First-principles data

We ran r2SCAN+rVV10 with HSE06 band edges on interstitial Li in MoO3-II (space group P21/m) (in equilibrium with the phases into which the crystal would decompose) (remark: further charges may be stable) and found that its E_form (EF at midgap) is -0.05 eV.